- AgO2Y in P2/m: r2SCAN average distance from the O site to its 5 nearest neighbors 2.359 angstrom